Simulation summary

compound & symmetry & theory & directional harmonic mean hole mass ⟨1/m_h*⟩⁻¹ [m_0] & isotropic shear modulus μ (Hill approximation) [GPa] & Hill Young's modulus E_H [GPa] & Poisson's ratio ν_H in the Hill approximation & v_L (polycrystal) [km s⁻¹] \\
\hline
orthorhombic Pb2SrS3 & Immm & SOGGA11 & 0.260 & 27.99 & 70.93 & 0.267 & 3.773 \\